First-principles data

rev-vdW-DF2 gives Y2BiO2 (yttrium bismuth oxide) (I4/mmm, no. 139) (+2.4% biaxial strain parallel to (100)) a cell volume per atom of 20.9 Å³/atom.
AM05 predicts that LiBaAs (P-6m2) has a cell volume per atom of 26.6 Å³/atom.
WC gives ScPt2Ni (P4/mmm) a density of states within about 0.2 eV of the Fermi energy of 0.860 states/eV per atom, a mean carrier speed at the Fermi energy of 2.857 10⁵ m/s, a near-EF spin polarization of -16.66 % and a largest single-site spin moment (m_max) of 0.235 μB.
SevenNet-l3i5+D3(BJ) (machine-learned potential) predicts that In2Ga4PAs5 (P3m1, no. 156) has a minimum optical phonon frequency ω_min at the Γ point (imaginary modes negative) of 31.17 1/cm.
rVV10 gives ZrTiV2S8 (zirconium titanium vanadium sulfide) (C2/m, no. 12) a cell volume per atom of 19.5 Å³/atom.
DFT-PBEsol predicts that Cu3PTe4 (P-43m, no. 215) has a ν_VRH of 0.367, an isotropic aggregate VP of 3.790 km s⁻¹, a transverse elastic wave velocity in the polycrystal of 1.734 km s⁻¹ and an elastic-constant Debye temperature TD of 198.8 K.
DFT (LDA) predicts that RbLiZnO2 (rubidium lithium zinc oxide) (I-4m2, no. 119) has a cell volume per atom of 13.1 Å³/atom.
DFT-PBEsol gives LiCuGa2Se4 (lithium copper gallium selenide) (I-42m, no. 121) (ε_[100] = +1%, uniaxial) a calculated lowest direct bandgap of 0.478 eV.